First-principles data

When the O vacancy complexed with Ba replacing Hf in monoclinic hafnium oxide [P2_1/c, No. 14] (charge +1, spin 1/2, on the O site with 3 Hf at a mean 2.08 Å, about C1 symmetry, nucleus: Hf with 7 O at 2.06 to 2.25 Å, 3.39 Å from the atom with the most spin) is calculated with PBEsol on HSE06 geometries (remark: this charge is never the stable one), the N↑ − N↓ in the atom's Voronoi cell is -0.002 electrons.